Simulation summary

| Formula | Case | Functional | Remark | XPS chemical shift of Ta 4f7/2 from the substrate component [eV] |
|---|---|---|---|---|
| bare θ-TaN(0001), ending in Ta | surface Ta atom (bonded to H and 3 N, and to S of the adsorbate; level with the adsorbate-free surface's top heavy atom) beside reacted EtSH (split into C2H5 (on Ta), S (on Ta) and H (on Ta)), 1.12 nm⁻² coverage | PBEsol ΔSCF on r²SCAN+rVV10 geometries | its lab check passed, but had no case like this; the surface is metastable, as it has a lower form; other products may be lower | -0.51 |